Task: estimate the r²SCAN0 result for Pd replacing Cu (Pd_{Cu}) in stannite Cu2HgGeS4 (1 in 8).
Answer: calculated maximum gap around the Fermi energy 0.384 eV and calculated energy separation between the highest filled and lowest empty states 0.000 eV
In the lab, undoped Cu2HgGeS4 (high-temperature orthorhombic, Pmn21) shows a band gap of 1.6 eV.

Q: What does HSE06 give for Mg2Sc2Ir4B in I4/mmm, tetragonal (remark: doubtful: it includes the strain energy of another functional's geometry)?
A: The enthalpy of formation is -0.8 eV/atom.